We ran HSE06 on the (100) surface plane of ZrNi<sub>2</sub>Al<sub>5</sub> (space group No. 139) (8.0 Å film) and found that its theoretical band gap is 0.0 eV.